Calculated properties

According to DFT-PBEsol, cubic silicon carbide (SiC) in F-43m (under isotropic tensile stress) has a stress under hydrostatic tension at 12% mean linear strain of 37.5 GPa, a stress under hydrostatic tension at 14% mean linear strain of 38.6 GPa, a stress under hydrostatic tension at 16% mean linear strain of 38.9 GPa, a stress under hydrostatic tension at 18% mean linear strain of 38.5 GPa and a stress under hydrostatic tension at 20% mean linear strain of 37.7 GPa.